| formula | space group | case | theory | direction-averaged lattice thermal conductivity at room temperature from the phonon BTE with a machine-learning interatomic potential [W/m·K] | lattice thermal conductivity along the most conductive direction at room temperature from the Boltzmann transport equation with a machine-learned potential [W/m·K] | lowest directional lattice thermal conductivity at room temperature from the Boltzmann transport equation with a machine-learning interatomic potential [W/m·K] | max-to-min anisotropy ratio of the phonon thermal conductivity at room temperature from BTE calculations with a machine-learned force field | direction-averaged LTC in the isotopically pure limit at room temperature (MLP-based phonon BTE) [W/m·K] | mean relative phonon linewidth at room temperature (BTE, machine-learning potential) [%] | observed |
|---|---|---|---|---|---|---|---|---|---|---|
| tetragonal magnesium cadmium arsenide Mg2CdAs2 | I4_1/acd, no. 142 | temperature: 300 | Boltzmann equation in PET-MAD, on a structure that the potential relaxed and DFT didn't | 1.10 | 1.15 | 1.01 | 1.14 | 1.11 | 2.87 | - |
| tetragonal zirconium silicate (ZrSiO4) | I4_1/amd, no. 141 | temperature: 300 | Boltzmann equation in PET-MAD, on a structure that the potential relaxed and DFT didn't | 23.39 | 29.70 | 20.23 | 1.47 | 23.94 | 0.80 | thermal conductivity 5.02 W/(m K) (zircon, ceramic, 298 K) |
| PbAl2O4 | Ama2 | temperature: 300 | Boltzmann equation in PET-MAD, on a structure that the potential relaxed and DFT didn't | 2.58 | 3.34 | 2.16 | 1.55 | 2.59 | 2.75 | - |
| rhombohedral mercury nickel oxide HgNi2O3 | R-3m, no. 166 | temperature: 300 | Boltzmann equation in PET-OMat, on a structure that the potential relaxed and DFT didn't | 13.16 | 15.60 | 11.94 | 1.31 | 13.44 | 1.96 | - |
| Cs5SiAs3 | P-62m | temperature: 300 | Boltzmann equation in PET-MAD, on a structure that the potential relaxed and DFT didn't | 0.42 | 0.61 | 0.33 | 1.82 | 0.43 | 6.35 | - |
| rhombohedral sodium neodymium telluride NaNdTe2 | R-3m, no. 166 | temperature: 300 | Boltzmann equation in PET-OMat, on a structure that the potential relaxed and DFT didn't | 1.36 | 1.66 | 0.76 | 2.19 | 1.37 | 4.37 | - |
| tetragonal silver cadmium tin sulfide Ag2CdSnS4 | I-4, no. 82 | temperature: 300 | Boltzmann equation in PET-MAD, on a structure that the potential relaxed and DFT didn't | 0.57 | 0.59 | 0.52 | 1.12 | 0.57 | 5.92 | - |
| tetragonal intermetallic Zr2Ni2InBi | I-42d, no. 122 | temperature: 300 | Boltzmann equation in PET-MAD, on a structure that the potential relaxed and DFT didn't | 8.06 | 8.67 | 6.85 | 1.26 | 8.16 | 0.80 | - |
| monoclinic aluminum tungsten oxide AlWO4 | C2/m, no. 12 | temperature: 300, grain: 50 | Boltzmann equation in PET-MAD, on a structure that the potential relaxed and DFT didn't | 30.41 | 42.56 | 18.68 | 2.28 | 30.71 | 0.89 | - |
| hexagonal Zn2GaO2N | P6_3mc, no. 186 | temperature: 300 | Boltzmann equation in PET-MAD, on a structure that the potential relaxed and DFT didn't | 50.80 | 54.33 | 43.75 | 1.24 | 56.56 | 0.73 | - |
| tetragonal SrLaNiRhC4 | P4_1, no. 76 | temperature: 300 | Boltzmann equation in PET-MAD, on a structure that the potential relaxed and DFT didn't | 6.24 | 6.36 | 6.18 | 1.03 | 6.27 | 1.05 | - |
| orthorhombic Cu2Pt4SiB2S10 | P222_1, no. 17 | temperature: 300 | Boltzmann equation in PET-MAD, on a structure that the potential relaxed and DFT didn't | 11.75 | 15.43 | 4.83 | 3.19 | 12.03 | 0.96 | - |
| cubic manganese rhodium oxide MnRh2O4 | Fd-3m, no. 227 | temperature: 300 | Boltzmann equation in PET-OMat, on a structure that the potential relaxed and DFT didn't | 32.35 | 32.35 | 32.35 | 1.00 | 32.39 | 0.37 | - |
| Be5PoTe4 | I-4 | temperature: 300 | Boltzmann equation in PET-MAD, on a structure that the potential relaxed and DFT didn't | 33.28 | 33.64 | 32.57 | 1.03 | 42.28 | 0.37 | - |
| trigonal hafnium molybdenum oxide HfMo3O8 | P3m1, no. 156 | temperature: 300 | Boltzmann equation in PET-MAD, on a structure that the potential relaxed and DFT didn't | 11.40 | 12.07 | 10.04 | 1.20 | 11.73 | 1.13 | - |
| monoclinic sodium orthoborate (Na3BO3) | P2_1/c, no. 14 | temperature: 300 | Boltzmann equation in PET-MAD, on a structure that the potential relaxed and DFT didn't | 1.81 | 2.08 | 1.67 | 1.24 | 1.82 | 4.00 | - |